DFT results

| Compound | Space group | System | Method | Remark | Result |
|---|---|---|---|---|---|
| YSc3B8 | P6/mmm | neutral C interstitial, 24-atom cell | DFT-r2SCAN | - | density of electronic states g(E) within roughly 0.4 eV on either side of the Fermi level 0.266 states/eV per atom |
| TaIn | Pm-3m | - | LAK | - | density of electronic states g(E) within roughly 0.4 eV on either side of the Fermi level 0.871 states/eV per atom; direction-averaged Drude plasma frequency 6.158 eV; orientation-averaged ρλ product 7.591 10⁻¹⁶ Ω m² |
| hexagonal Pt₂Bi₃ | P6₃/mmc, #194 | Pb-for-Bi substitution (Pb_Bi) (4-fold site), 4.17% Pb | DFT-r2SCAN | - | density of electronic states g(E) within roughly 0.4 eV on either side of the Fermi level 0.479 states/eV per atom |
| hexagonal BaPtSb | P-6m2, #187 | - | DFT-r2SCAN | doubtful | density of electronic states g(E) within roughly 0.4 eV on either side of the Fermi level 0.508 states/eV per atom |
| monoclinic HfSnSe₄ | P2/m, #10 | - | DFT (LDA) | - | density of electronic states g(E) within roughly 0.4 eV on either side of the Fermi level 0.252 states/eV per atom |
| C16 Zr₂Ni | - | - | DFT-PBE | - | density of electronic states g(E) within roughly 0.4 eV on either side of the Fermi level 1.178 states/eV per atom |
| ZrTiTaN3 | P3m1 | V substituting for Ta, 1 in 4 | vdW-DF-C09 | - | density of electronic states g(E) within roughly 0.4 eV on either side of the Fermi level 0.401 states/eV per atom; spin polarization around the Fermi energy 1.90 %; net spin magnetic moment per cell 0.483 μ_B; largest local magnetic moment (spin contribution) 0.621 μ_B |
| NaCl-type yttrium antimonide | - | As-for-Sb substitution (As_Sb), 1 in 16 | DFT-PBE | - | density of electronic states g(E) within roughly 0.4 eV on either side of the Fermi level 0.155 states/eV per atom |
| hexagonal MgBC | P-6m2, #187 | Cl-for-B substitution (Cl_B), 25% Cl | WC | doubtful: the average over energy may be far from the value at the Fermi level itself, and can even change the other way | density of electronic states g(E) within roughly 0.4 eV on either side of the Fermi level 0.006 states/eV per atom |
| orthorhombic Mn₂CoCuAl₄ | Pmmm, #47 | - | DFT-PBE | - | density of electronic states g(E) within roughly 0.4 eV on either side of the Fermi level 0.505 states/eV per atom; spin polarization around the Fermi energy -22.56 %; largest local magnetic moment (spin contribution) 2.102 μ_B |
| Li7Sn2 | Cmmm | In substituting for Sn (next to 14 Li), 1 in 8 | DFT-PBE | - | density of electronic states g(E) within roughly 0.4 eV on either side of the Fermi level 0.205 states/eV per atom |
| rhombohedral TlBPAs | R3m, #160 | Ge-for-As substitution (Ge_As), 7.69% Ge | DFT-r2SCAN | - | density of electronic states g(E) within roughly 0.4 eV on either side of the Fermi level 0.123 states/eV per atom |